With LDA, we obtain for NiRu [P4/mmm] (on the lattice of NiFe) a DOS within ~0.2 eV of E_F of 1.043 states/eV per atom, a Fermi velocity averaged over the Fermi surface of 4.644 10⁵ m/s and a largest on-site spin moment of 0.000 μB.